Simulation summary

Crystal & Symmetry & System & Functional & Remark & Result \\
\hline
dissociative attachment process e + TeO$_{2}$Br → Br + TeO$_{2}$⁻ in the gas phase & - & - & ωB97M-V//ωB97X-D3(BJ) & not checked against measurements & thermodynamic threshold (T = 0 K) -1.64 eV \\
C & Fd-3m & slip by 1/6[11-2] on (111), in the glide set, with 10×10²⁰ free electrons per cm³ & HSE06 on r2SCAN geometries & not checked against measurements & unstable stacking fault energy γ$_{usf}$ with relaxation only normal to the slip plane 5451 mJ/m²; generalized stacking fault energy (GSFE) at the end of the slip path, relaxed only normal to the fault plane 357 mJ/m² \\
α-Al$_{2}$O$_{3}$ & - & beryllium substitutional on aluminum (Be$_{Al}$), lowest-energy structure taken separately for each charge & r²SCAN & not checked against measurements & transition level ε(+/0) measured from the VBM 0.21 eV; dε(+1/0)/dP, referenced to the VBM -7 meV/GPa; d[E$_{C}$ − ε(+1/0)]/dP 56 meV/GPa \\
bare amorphous InGaZnO4 & - & reaction Hf(NMe2)3* → Hf(NMe2)2* + NMe2* (further dissociation; following Hf(NMe2)4 → Hf(NMe2)3* + NMe2*; the grafted Hf is bonded to two O of the surface), 1.16 nm² cell & r2SCAN+rVV10 & not checked against measurements; one patch of a glass that a learned potential made; other bonds change too & E$_{a}$ from an intermediate 0.92 eV; reverse activation energy from an intermediate 1.22 eV \\
pristine RuAl(110) & - & W atom (in C4O4W; bonded to 4 C, and to 2 Ru and Al of the surface) of reacted W(CO)6 (split into C4O4W (on Al and Ru) and 2 × CO (on Ru)), adsorption density 1.00 nm⁻² & r2SCAN+rVV10 & other products may be lower & smallest bonded W–C distance 1.90 Å; distance from W to its farthest bonded C neighbor 2.16 Å; shortest W–Ru bond length to the surface 2.69 Å; maximum bond length r$_{max}$(W–Ru_surf) 2.92 Å; W(adsorbate)-Al(surface) bond distance 2.75 Å; height above the topmost non-hydrogen atom of the adsorbate-free surface 2.3 Å \\
amorphous In-Ga-Zn oxide (In:Ga:Zn = 3:1:1) & - & In atom (with a share of the trapped electrons; neighbours O at 2.13, 2.14, 2.34 and 2.39 Å; nearest metal Ga at 2.68 Å; 1.66 Å from the defect) at an O vacancy (charge 0; the missing O was bonded to 1 In and 2 Ga; nearest metals Ga at 1.6 Å, In at 1.7 Å, Ga at 2.4 Å, Zn at 2.6 Å and In at 3.4 Å) & LAK on r2SCAN geometries & such values missed their lab check, which had only other elements; a learned potential made the glass; the sign means little, as η is near 1 & quadrupole coupling constant C_Q of ¹¹⁵In 292 MHz; asymmetry parameter η of the electric field gradient tensor 1 \\
a-Si$_{3}$N$_{4}$ with 4.3 NH$_{2}$/nm² and 4.3 NH/nm² & - & reaction N-H* + Hf(OiPr)4 → N-Hf(OiPr)3* + iPrOH (Hf(OiPr)4 = tetraisopropoxohafnium) at a full inhibitor layer of acetic acid (bound by AcOH + NH2* → C2H3O2* + NH3; 4.3 per nm²), 1.16 nm² surface unit cell & r2SCAN+rVV10 & not checked against measurements; its edge-sharing tetrahedra may be unusually reactive; one patch of a glass that a learned potential made; the slab has a lower form & E$_{TS}$ − E(separated reactants) 0.48 eV; shift of the transition-state energy by the inhibitor, inhibited less uninhibited surface, each at its best site 1.67 eV; reaction energy with the products still adsorbed, referenced to the separated reactants 0.08 eV; energy of the separated products relative to the separated reactants 0.16 eV \\
gas-phase dissociation GaH2(NHMe) → GaH(NHMe) + H & - & - & PBE0-D3(BJ)//ωB97X-D3(BJ) & not checked against measurements & bond cleavage energy at 0 K 3.34 eV \\
dissociative attachment process e + WOCl$_{4}$(C$_{2}$H$_{4}$) → Cl + WOCl$_{3}$(C$_{2}$H$_{4}$)⁻ in the gas phase & - & - & PBE0-D3(BJ)//ωB97X-D3(BJ) & not checked against measurements & thermodynamic threshold (T = 0 K) -0.63 eV \\
bcc Mo(110) / 7.5 N atoms per nm² / CsCl-type NiAl(110) junction & - & bottom-to-top order, 9:6 surface-cell match, maximum strain 2.5%, 16° twist between close-packed rows of successive crystals & PBEsol + Landauer transport & the same calculation in r2SCAN missed its lab check on sharp joins of pure metals; an idealized interface; a lower structure may exist & ASR (area-specific resistance) 1.49 fΩ m²; R̄ (incident from bottom Mo) 63.9 %; R̄ for electrons incident from the upper NiAl 60.6 %; Landauer conductance per unit cross-sectional area 0.4172 ×10¹⁵ S/m² \\
wurtzite Al$_{0.83}$Sc$_{0.17}$N alloyed with La at 4.17% of the cation sites & - & σ = 0, Al$_{38}$Sc$_{8}$La$_{2}$N$_{48}$ SQS (one configuration), homogeneous P reversal, wurtzite → h-BN-like → inverted wurtzite & r2SCAN+rVV10 & not checked against measurements & barrier height for polarization switching 207.2 meV per formula unit; relative energy of the reversed state (initial state = 0, dopants not redistributed) 0.5 meV per formula unit; ferroelectric polarization P$_{s}$ along c, half of the total reversal 2P_s 121.2 μC cm⁻² \\
the reaction COH* → OH* + C* on Sc/Si-terminated ScSi(010) (axes c < a < b) & - & - & harmonic transition-state theory on optB88-vdW//rev-vdW-DF2 & the same calculation in rev-vdW-DF2 missed its lab check on barriers; no saddle, as the path falls straight to the products & base-10 logarithm of the per-site reverse rate constant in s⁻¹ at 300 °C and unit coverages -2.3 \\
Si(001)-(2×1) with all other surface sites capped by Cl & - & reaction SiCl2(g) → SiCl2* (addition to dangling bonds; the Si atom bridges the two sites) at the two atoms of one dimer (bare Ge and bare Ge), surface cell area 2.36 nm² & rev-vdW-DF2//r2SCAN+rVV10 & not checked against measurements & energy change on going from the separated reactants to the product -1.71 eV \\
As dangling-bond centre with one As, one Ga and one In neighbour near the interface of Al$_{2}$O$_{3}$ and As-terminated In$_{0.5}$Ga$_{0.5}$As(001) & - & 1.4 Å into the In0.5Ga0.5As from interface 2, the lower As-terminated (001) face of In0.5Ga0.5As against Al2O3, total charge +1, reaction: As-H + H in a bond of the channel → bare As + H2 & HSE & one path at one site in one model; the bonds that change differ from those named; an end point may not be fully relaxed; more than one step, with one saddle converged; the reactants have a lower arrangement; not checked against measurements & activation energy of the forward reaction 1.74 eV \\
an isolated pair of neutral Ne and Fe atoms & - & lowest electronic state found, head-on collision, by centre-of-mass energy & scalar-relativistic LDA & not checked against measurements & r$_{min}$(E = 1 eV) 1.751 Å; r$_{min}$(E = 3 eV) 1.533 Å; r$_{min}$(E = 10 eV) 1.290 Å; r$_{min}$(E = 30 eV) 1.064 Å; r$_{min}$(E = 100 eV) 0.809 Å; r$_{min}$(E = 300 eV) 0.587 Å \\
the reaction NH3* + I* → NH2* + HI* on Ru(0001) & - & - & harmonic transition-state theory on RPBE//rev-vdW-DF2 & only an estimate, as no saddle converged & log10 of the forward rate constant in site⁻¹ s⁻¹ at 200 °C and unit coverages -10.8; log10 of the forward rate constant in site⁻¹ s⁻¹ at 300 °C and unit coverages -6.9; log10 of the forward rate constant in site⁻¹ s⁻¹ at 400 °C and unit coverages -4.1; base-10 logarithm of the per-site reverse rate constant in s⁻¹ at 300 °C and unit coverages 11.3 \\
hydroxyl-covered monoclinic HfO$_{2}$(-111) with OH densities of 2.3 nm⁻² (terminal) and 2.3 nm⁻² (bridging) & - & Hf atom (in C2H6HfN; bonded to N, and to 4 O of the surface) of the adsorbed product of the step O-H* + (O)2Hf(NMe2)2* → (O)3Hf(NMe2)* + HNMe2 (earlier: Hf(NMe2)4 binds at O-H and loses NMe2 as HNMe2, then the grafted group loses NMe2 as HNMe2 to another O-H), adsorption density 0.76 nm⁻² & HSE06 ΔSCF on r2SCAN+rVV10 geometries & its lab check passed, but had no case like this; its calibration, in a metal, may not carry over; the product may have lower forms; less sure for a transition metal in a compound & Hf 4f7/2 BE (vs. E$_{vac}$ of the adsorbate-free surface, one-point calibration to experiment) 20.20 eV \\
zinc-blende GaAs & - & silicon substitutional on arsenic (Si$_{As}$), charge -1, Td symmetry, atom: the defect's Si, with 4 Ga as neighbours & r²SCAN & - & largest principal self-force constant with all other atoms frozen 13.0 eV/Å²; intermediate principal value of the onsite force-constant tensor Φ$_{ii}$ (all other atoms clamped) 13.0 eV/Å²; lowest eigenvalue of the single-atom Hessian (all other atoms frozen) 13.0 eV/Å² \\
HfZrO4 & Pc & vacancy of Hf next to interstitial H, polar orthorhombic phase, Hf and Zr in alternate (001) planes, charge -3 & r²SCAN & such values missed their lab check & initial-state O 1s core-level binding energy shift relative to the pristine crystal for an atom 1.5 Å from the defect center 0.24 eV; initial-state O 1s core-level binding energy shift relative to the pristine crystal for an atom 2.2 Å from the defect center -0.95 eV; O 1s BE shift vs. the defect-free crystal in the initial-state approximation (single atom 2.5 Å from the defect centre, 3rd highest in value of 3 environments at this distance) -1.07 eV; initial-state O 1s core-level shift (ΔBE) from pristine bulk for one atom in the shell 2.5 Å from the defect center, ranked 2nd of the shell's 3 site classes by decreasing value -0.94 eV; initial-state O 1s core-level binding-energy shift relative to the perfect crystal (single atom 2.5 Å from the defect center, highest value among 3 inequivalent sites at that distance) -0.87 eV; initial-state O 1s core-level binding energy shift relative to the pristine crystal for an atom 2.8 Å from the defect center -1.10 eV \\
OH-covered Si-terminated TiSi(210) surface (cell axes b < c < a) & - & 0.97 nm² surface supercell & r2SCAN+rVV10//rev-vdW-DF2 & not checked against measurements; the surface itself rearranges; lies above a mixture of thinner and denser layers in rev-vdW-DF2 & mean formation energy per adsorbate at 14.4 per nm², against H$_{2}$O(g) and H$_{2}$(g) -0.93 eV \\
lone potassium atom on a free-standing one-layer 1T-HfS$_{2}$ membrane with two S vacancies, one in each face and as near each other as possible & - & adatom at its binding site & r2SCAN+rVV10 & - & Bader partial charge of potassium 0.88 e; Hirshfeld magnetic moment of K 0.04 μB; net magnetic moment (spin) 1 μB; closest K–S distance 3.24 Å; closest K–Hf distance 3.76 Å \\
interstitial hydrogen near the interface between amorphous HfO$_{2}$ and monolayer MoS$_{2}$ & - & 5.9 Å from interface 2 in a-HfO$_{2}$, bonded to 1 O for q = +1 and to 2 Hf for q = -1 & r2SCAN+rVV10 & one site in one model; one charge is only metastable; not converged with the cell's size; the same calculation in HSE06 missed its lab check & defect level (+1/-1) above the valence band edge of monolayer MoS$_{2}$ 2.86 eV \\
gas-phase reaction Al(CH2CHCH2)(N(CH3)2)2 → AlH(CH2CHCH2)(N(CH3)2) + CH3NCH2 & - & - & r2SCAN-D4//PBE0-D3(BJ) & the same calculation in ωB97M-V missed its lab check on main-group barriers; the saddle lies below the separated products & activation enthalpy at 298 K (one step) 153.7 kJ mol⁻¹ \\
tetragonal BaTiO3 & P4mm & Ge on Ba's site & DD-RSH-CAM & the perfect host is probably unstable at 0 K; a charge may not be stable & spectral width of the emission at T = 300 K (h⁺ capture, initial q = +1) 0.74 eV \\